1. reaction Al(C2H5)(dmap)* → Al(dmap)* + C2H5* on Al/Ni-terminated NiAl(110), dmap: 1-dimethylamino-2-propoxide: rev-vdW-DF2 Al-C distance in the transition state (breaking bond) 2.68 Å, magnitude of the transition state's imaginary frequency (rigid slab) 100 cm-1, net Bader charge on the adsorbate in the transition state 0.16 e, zero-point correction to the forward barrier -0.04 eV
2. reaction Al(C2H5)2(Cp)* → Al(C2H5)2* + (Cp)* on Al/Ir-terminated IrAl(110): rev-vdW-DF2 Al-C distance in the transition state (breaking bond) 3.39 Å, magnitude of the transition state's imaginary frequency (rigid slab) 119 cm-1, net Bader charge on the adsorbate in the transition state 0.08 e, zero-point correction to the forward barrier -0.06 eV